First-principles data

- beta-PbF$_{2}$: DFT (r2SCAN) E above hull 0.0 meV/atom, cohesive energy 4.08 eV/atom, theoretical density 7.84 g/cm^3, DFT+SOC formation energy -2.428 eV/atom; vs measured: density = 7.763 g/cm³ (fluorite, single crystal, 291 K), formation enthalpy = -676.13 kJ/mol, or -2.3359 eV/atom (beta); PbF2 (phase not stated): cohesive energy = 3.53 eV per atom (experimental atomization energy per formula unit)
- Ag$_{6}$Ga$_{2}$Sn (C2/c, monoclinic): DFT (r2SCAN) average Bader volume of Ag 18.2 Å³, average Bader volume of Ga 16.1 Å³, average Bader volume of Sn 23.9 Å³
- RaHf(BO3)2 (R-3c): DFT (r2SCAN) avg. Bader charge (Ra) 1.72 e, avg. Bader charge (Hf) 2.80 e, avg. Bader charge (B) 2.42 e, avg. Bader charge (O) -1.56 e
- PuTiO$_{3}$Cl (C2/m, monoclinic): r²SCAN+U Ti-site V$_{zz}$ 4.27 ×10²¹ V/m², electric field gradient asymmetry η at the titanium nucleus 0.30, Ti NQCC (absolute value) 25.5 MHz, highest nuclear quadrupole resonance frequency of titanium 5.41 MHz, Cl-site V$_{zz}$ 2.10 ×10²¹ V/m², electric field gradient asymmetry η at the chlorine nucleus 0.26
- AgGaSnSe4 (I-4): r²SCAN+rVV10 density-of-states mass of conduction electrons 0.18 m_0, N$_{C}$ (300 K) 2e+18 cm^-3, energy separation to the next conduction band 1.54 eV, effective mass of holes 1.0 m_0, m$_{h}$* (DOS) 4.8 m_0, valence-band effective DOS at 300 K 2.7e+20 cm^-3
- Na2PdIn2O6 (C2/m): DFT (r2SCAN) electron band mass 3.70 m_0
- Pd$_{2}$Au$_{3}$Bi$_{4}$ (C2/m, monoclinic): DFT (r2SCAN) hyperbolic bandwidth 0.00 eV, average interband dielectric loss factor ε″ over the 800–2500 nm band 42
- NbTcO$_{4}$ (I4$_{1}$md, tetragonal): DFT (r2SCAN) 4d orbital population per Nb atom (occupied states) 2.7, band center ε_4d − E$_{VBM}$ of occupied Nb states -5.03 eV, 4d orbital population per Tc atom (occupied states) 5.0, band center ε_4d − E$_{VBM}$ of occupied Tc states -3.19 eV, 2p orbital population per O atom (occupied states) 4.9, band center ε_2p − E$_{VBM}$ of occupied O states -4.80 eV
- NiSb$_{2}$O$_{6}$ (P321, trigonal): r²SCAN+U shortest Sb–O bond length 1.97 Å, shortest Ni–O bond length 2.01 Å
- LaFeCoP$_{2}$ (I$\bar{4}$m2, tetragonal): DFT (r2SCAN) La 5d partial density of states at the Fermi level per eV per La atom 0.57, La 4f partial density of states at the Fermi level per eV per La atom 0.13, Fe 3d partial density of states at the Fermi level per eV per Fe atom 0.59, Co 3d partial density of states at the Fermi level per eV per Co atom 0.40, P 3p partial density of states at the Fermi level per eV per P atom 0.17
- NiPtO$_{4}$ (Cmmm, orthorhombic): r²SCAN+U bulk/shear modulus ratio 2.46, longitudinal elastic wave velocity (v$_{l}$) 5.77 km/s, shear wave velocity 2.96 km/s, average sound velocity 3.32 km/s, Debye temperature θ$_{D}$ 452 K, minimal lattice thermal conductivity (k$_{min}$) 1.4 W/m-K
- TlHSeO$_{3}$ (P$\bar{1}$, triclinic): DFT (r2SCAN) 6s orbital population per Tl atom (occupied states) 1.9, band center ε_6s − E$_{VBM}$ of occupied Tl states -2.82 eV, 6p orbital population per Tl atom (occupied states) 0.6, band center ε_6p − E$_{VBM}$ of occupied Tl states -3.28 eV, 1s orbital population per H atom (occupied states) 0.4, band center ε_1s − E$_{VBM}$ of occupied H states -7.07 eV
- ZrTi$_{3}$Mo$_{2}$ (P4/mmm, tetragonal): DFT (r2SCAN) unscreened intraband plasma energy 4.62 eV, lowest unscreened intraband plasma energy over electric-field directions 3.25 eV, lowest plasmon energy 10.24 eV, LSPR quality factor −ε′/ε″ (λ = 633 nm) 0.08, α$_{s}$ (opaque sample) 36 %, visible light transmittance of a 10 nm film 20 %
- WNi$_{2}$RhPt (P2$_{1}$/m, monoclinic): DFT (r2SCAN) σ$_{abs}$/V for a small spherical nanoparticle in water at λ = 400–700 nm 8.0 μm²/μm³, σ$_{abs}$/V for a small spherical nanoparticle in water at λ = 700–1350 nm 2.9 μm²/μm³
- Hf$_{2}$ZrCu$_{6}$ (P6/mmm, hexagonal): DFT (r2SCAN) reflectance at 450 nm 50 %, reflectance at 550 nm 64 %, reflectance at 633 nm 66 %, reflectance at 650 nm 67 %
- K$_{5}$Pb$_{24}$ (I$\bar{4}$3m, cubic): DFT (r2SCAN) Pb 6s partial density of states at the Fermi level per eV per Pb atom 0.029, Pb 6p partial density of states at the Fermi level per eV per Pb atom 0.22
- Ag5RhBr12 (C2/m): r²SCAN+rVV10 formation energy -0.35 eV/atom
- TaNb6Mo (Cmmm): DFT (r2SCAN) shortest Nb–Mo bond length 2.81 Å, smallest niobium–niobium separation d$_{min}$ 2.83 Å, shortest Ta–Nb bond length 2.84 Å
- Ca$_{2}$YHfSb$_{4}$ (P2/m, monoclinic): r²SCAN+rVV10 N(E$_{F}$) with SOC 0.28 per eV per atom
- BaSrHgAs$_{2}$ (Cmc2$_{1}$, orthorhombic): r²SCAN+rVV10 shifted to the HSE06 gap n (E ∥ a, λ = 589 nm) 4.06, refractive index at 589 nm for light polarized along b 3.70, RI at 589 nm (along c) 3.71
- RbTlGeSeS2 (C2/m): r²SCAN+rVV10 band center ε_4s − E$_{VBM}$ of occupied Ge states -9.85 eV, 4p orbital population per Ge atom (occupied states) 2.2, 4p orbital population per Se atom (occupied states) 4.6, band center ε_4p − E$_{VBM}$ of occupied Se states -1.65 eV, 3p orbital population per S atom (occupied states) 4.7, band center ε_3p − E$_{VBM}$ of occupied S states -2.34 eV
- BaY$_{2}$Zn$_{3}$ (P4/mmm, tetragonal): DFT (r2SCAN) reflectance at 450 nm 50 %, reflectance at 550 nm 51 %, reflectance at 633 nm 53 %, reflectance at 650 nm 52 %
- Rb3CeF8 (I4/mmm): DFT (r2SCAN) net magnetization 0.049 T, spin polarisation at the Fermi level -100 %
- ScTi$_{3}$S$_{6}$ (P$\bar{1}$, triclinic): DFT (r2SCAN) volume 19.2 Å³ per atom